DFT results

When a free-standing 2D crystal of GaSe2 (space group P-1, no. 2) (2L) is calculated with r2SCAN+D3(BJ), the ionization potential (IP) is 4.91 eV. We ran HSE12 on the (11-20) surface of CsRbPtC2 (space group P3m1) (8.2 Å film) and found that its ionization potential (IP) is 2.77 eV. We ran WC on a (100)-oriented ordered Hg0.2Zn0.8Te surface (space group I-4m2, no. 119) (4.4 Å thin film) and found that its ionization potential (IP) is 5.19 eV. We ran DFT-PBEsol on a free-standing 2D crystal of ordered W0.4Mo0.6S1.8Se0.2 (remark: doubtful) and found that its ionization potential (IP) is 5.71 eV. We ran HSEsol on a (010)-oriented Cd2P3I surface (space group C2/c, no. 15) (13.9 Å thin film) and found that its ionization potential (IP) is 4.91 eV. When a (110)-oriented chalcopyrite silver gallium sulfide surface (space group I-42d, no. 122) (16.0 Å thin film) is calculated with DFT-PBEsol, the ionization potential (IP) is 5.89 eV. When a (0001) slab of lanthanum oxide (La2O3) (space group R-3c, no. 167) (7.7 Å thin film) is calculated with DFT (r2SCAN), the ionization potential (IP) is 3.47 eV. When the (010) surface of LiMgCl2Br (space group P21/m) (5.6 Å film) is calculated with DFT (r2SCAN), the ionization potential (IP) is 7.38 eV.